crystal  symmetry  case  theory  remark  result
the first intermediate in the aqueous cleavage of the Si-H bond of Si(OH)-H on an edge of a ten-atom cage cut from silicon and capped with H, as on a (100) face (a cluster model of silicon) by water (helped by NH3)  -  3 further explicit waters, etchant at 1 mol/L, associative path; at this point: adduct  B3LYP-D4/C-PCM  -  length of the Si–H bond to the leaving group 1.497 Å
tetragonal SrTiO3  I4/mcm  Cr on Ti's site, charge +1, spin 1/2, about C1 symmetry, nucleus: O with 1 Cr at 1.75 Å, 1 Ti at 2.28 Å and 3 Sr at 2.63 to 2.82 Å, 1.75 Å from the atom with the most spin  HSE06  some of the distortion may be the host's own  oxygen-17 hyperfine interaction tensor eigenvalue closest to zero -2.57 MHz; ¹⁷O A-tensor eigenvalue of intermediate magnitude 11.0 MHz; principal component of A(¹⁷O) with the largest absolute value 11.9 MHz; core spin-polarisation contribution to A_iso(¹⁷O) -12.1 MHz
α-cristobalite SiO2(101) with 4.9 single silanols per nm²  -  N atom (in C10H31N5Ta; bonded to H, 2 C and Ta) of reacted Ta(NMe2)5 (turned into C10H31N5Ta (with H from the slab, on O)), coverage 0.61 per nm²  HSE06 ΔSCF on r2SCAN+rVV10 geometries  not checked against measurements; other products may be lower  N 1s core-level shift vs. N bonded to 2 C and Ta in gas-phase Ta(NMe2)5, averaged over 5 such atoms 2.27 eV
a shorted capacitor of wurtzite Al0.67Sc0.33N (0001) between Pt(111) electrodes  -  8 cation planes thick, ordered alloy with zigzag chains of the rarer cation, fcc Pt strained to fit the film, abrupt single-domain model, with Sc in place of all the outermost cations at its top interface, polarized toward the top interface, at the interface that the polarization points away from  r2SCAN+rVV10  not checked against measurements  distance along the interface normal from the film's last cations to the 1st electrode layer 2.58 Å; buckling Δz of the first electrode plane 0.38 Å; area-normalized Bader charge of the adjacent half-electrode 0.73 e/nm²; Bader atomic charge averaged over the film's outermost N atoms -1.81 e; max. height of film N above the film's terminating cation layer 0.52 Å
bilayer of BiTeCl (Te-Bi-Cl from the bottom) on BiTeCl (Cl-Bi-Te from the bottom) sliding from AcB CaB to AcB AbC stacking  -  sites lettered from the bottom, anions in capitals  optB86b-vdW  not checked against measurements; sensitive to the choice of valence shells  γDW (shear, Frenkel-Kontorova) 0.560 eV/nm; Frenkel-Kontorova tensile soliton energy 0.918 eV/nm; Frenkel–Kontorova width of a tensile-type domain wall 4.21 nm
gaseous P(SiH3)3  -  name: tris(silyl)phosphine  G0W0@ωB97X-D3(BJ)//ωB97X-D3(BJ)  -  ionization energy of occupied level 7, counted from the highest, degenerate levels grouped 18.0 eV
AlN:Ti,C (layered hexagonal, planarity enforced, Ti = 8.33% of cations, C = 8.33% of anions)  -  stress-free, one quasi-random Al44Ti4C4N44 cell  HSE06 on r2SCAN+rVV10 geometries  not checked against measurements  E_VBM − E_VBM(wurtzite), aligned at the anions 0.76 eV; conduction band minimum relative to that of the wurtzite phase, anion-aligned -0.44 eV
GaAs  -  sulfur-nitrogen pair (S(As)–N(As)), charge 0, spin 1/2, about Cs symmetry, nucleus: N with 4 Ga at 2.04 to 2.08 Å, part of the defect, 2.08 Å from the atom with the most spin  r2SCAN on HSE06 geometries  this charge is never the stable one; probably depends on the cell's size  ¹⁴N nuclear quadrupole coupling constant -0.30 MHz; ∫(ρ↑ − ρ↓) dV over the atom's Voronoi cell 0.092 electrons